Calculated properties

1. TiTa4B10 in P6/mmm: r²SCAN energy of formation -0.78 eV per atom
2. CuBe2BSe4 in I-42m: r²SCAN energy of formation -0.56 eV per atom
3. ScWB4 in Cmmm: r²SCAN energy of formation -0.61 eV per atom
4. TlBiZr2Se6 in R-3: r²SCAN energy of formation -1.13 eV per atom
5. Ba3Tm4O9 in R32: HSE energy of formation -3.35 eV per atom
6. HfSn2S4 in Pnma: r²SCANh energy of formation -1.04 eV per atom
7. 4H-Si in P63/mmc: r²SCAN energy of formation 0.00 eV per atom
8. CsReO4 in F-43m: PBE0 energy of formation -1.81 eV per atom [experimental value: CsReO4 (Pnma): formation enthalpy = -1076 kJ/mol (298 K)]
9. CsHfZr3As2Te4 in Pm: r²SCAN energy of formation -1.24 eV per atom
10. Hf2PbC in R-3m: r²SCAN energy of formation -0.68 eV per atom
11. BiGeTe3 in P-31m: r²SCAN+rVV10 energy of formation -0.19 eV per atom
12. ScRhSe3 in R3c: r²SCAN energy of formation -1.10 eV per atom
13. Y2Ir3Si in R-3m: r²SCAN+rVV10 energy of formation -1.00 eV per atom
14. LuCuZnAsP in P3m1: r²SCAN energy of formation -0.82 eV per atom
15. TlBiTe2 in R3m: r²SCAN energy of formation -0.34 eV per atom
16. Bi2OS2 in P4/nmm: r²SCAN energy of formation -0.74 eV per atom
17. Ac2O2Te in I4/mmm: r²SCAN+rVV10 energy of formation -3.32 eV per atom
18. Na2CuZrO4 in C2/m: r²SCAN+U energy of formation -2.31 eV per atom
19. Ba3Sr2Ge2N6 in C2/m: HSE energy of formation -0.50 eV per atom
20. Sc2Mg3Ni2Cu3Sb5 in Imm2: r²SCAN energy of formation -0.58 eV per atom
21. HfNb11In2Sb2 in Fmm2: r²SCAN energy of formation -0.20 eV per atom
22. Fe4B6O13 in Cc: r²SCAN+U energy of formation -2.20 eV per atom
23. Ti9Ge7 in I-42m: r²SCAN energy of formation -0.64 eV per atom
24. MgSb2Te4 in R-3m: vdW-DF-cx energy of formation -0.31 eV per atom
25. TmYO2(O2) in Cm: r²SCAN energy of formation -3.28 eV per atom
26. Na4Al3Ge3O12Br in P-43n: r²SCAN energy of formation -2.40 eV per atom
27. Sc2ReRu in Fm-3m: r²SCAN energy of formation -0.11 eV per atom
28. CaVO2 in R-3m: r²SCAN+U energy of formation -2.71 eV per atom
29. AlTa2O6 in P42/mnm: r²SCAN energy of formation -3.08 eV per atom
30. Nb3Si2B2 in Immm: r²SCAN energy of formation -0.56 eV per atom
31. Cu3GaS4 in P-43m: r²SCAN energy of formation -0.51 eV per atom
32. crystalline borazine (B3N3H6): r²SCAN+rVV10 energy of formation -0.58 eV per atom